{"compound": "H6 O2 S1 Si2", "space_group": "Cmcm, #63", "method": "r2SCAN+D3(BJ)", "formation energy [eV atom⁻¹]": -0.3}
{"compound": "Cd3 Pb1 S2 Te2", "space_group": "R3m, #160", "method": "r2SCAN+rVV10", "formation energy [eV atom⁻¹]": -0.5}
{"compound": "Au3 C6 Cs1 N6 Pd1", "space_group": "P312, #149", "method": "TPSS", "remark": "doubtful: it includes the strain energy of another functional's geometry", "formation energy [eV atom⁻¹]": 0.3}
{"compound": "Mg6 S1 Se4 Te1", "space_group": "C2/m, #12", "method": "r2SCAN", "formation energy [eV atom⁻¹]": -1.4}
{"compound": "In2 Ir1 Mg4 Ni1", "space_group": "P-6m2, #187", "method": "HSE06", "formation energy [eV atom⁻¹]": -0.3}
{"compound": "Co1 Cu1 Ir1 Sn1", "space_group": "F-43m, #216", "method": "r2SCAN", "remark": "doubtful: it includes the strain energy of another functional's geometry", "formation energy [eV atom⁻¹]": 0.1}
{"compound": "ordered Hf0.75Ti0.25O2", "space_group": "Pm-3m, #221", "method": "r2SCAN+D3(BJ)", "formation energy [eV atom⁻¹]": -3.7}
{"compound": "Fe1 Ir2 Pd1 Ti2 Zn2", "space_group": "P-4m2, #115", "method": "r2SCAN", "formation energy [eV atom⁻¹]": -0.6}
{"compound": "Ag2 Al4 Co1 Pt1", "space_group": "P4mm, #99", "method": "r2SCAN", "formation energy [eV atom⁻¹]": -0.4}
{"compound": "C7H6N4Te3", "space_group": "P-1, #2", "method": "rVV10", "formation energy [eV atom⁻¹]": 0.1}
{"compound": "PdPt2Ni8", "space_group": "C2/m", "method": "SevenNet-0 (machine-learned potential)", "formation energy [eV atom⁻¹]": 0.0}
{"compound": "PbSn5Se6", "space_group": "C2/m", "method": "HSE06", "remark": "doubtful: it includes the strain energy of another functional's geometry", "formation energy [eV atom⁻¹]": -0.4}